Computed values

[GGA-PBEsol] CoPt2Al2 (I4/mmm): cell volume per atom = 13.2 Å³ per atom
[r2SCAN+rVV10] B₄Ga₃O₁₂Tl (R3̄c, #167): bulk elastic modulus = 197 GPa
[HSE06+D3] Al₂CsSbTe₂ (P4̄m2, #115): calculated Eg (direct) = 1.79 eV, calculated electronic band gap Eg with SOC included = 1.56 eV, D_calc = 4.81 g/cm^3, E_hull (compound itself excluded from the hull) = 32 meV per atom
[the study of a defect (r2SCAN, against HSE06's band edges, with one trapped carrier's self-interaction removed)] Rb12Zn17GeS24 (C2), Li on Zn's site: dopant E_form (mid-gap Fermi level) = -0.52 eV